DFT results

According to DFT (LDA), Ti<sub>5</sub>Ge<sub>3</sub> [P6<sub>3</sub>/mcm] has a DOS near E<sub>F</sub> (about ±0.4 eV) of 0.730 states/eV per atom.